Simulation summary

HSE06 run on cubic MgZn3Se4 (#215), Si_Mg center, ordered phase of the alloy finished: d_min(Si–Se), q = +2 = 2.31 Å, off-centre displacement of the Si atom at charge +2 = 0.01 Å, d_min(Si–Se), q = 0 = 2.44 Å, off-centre displacement of the Si atom at charge 0 = 1.54 Å
DD-RSH-CAM run on α-GeSe (Pnma), Si on Se's site finished: d_min(Si–Se), q = +2 = 2.38 Å, off-centre displacement of the Si atom at charge +2 = 1.12 Å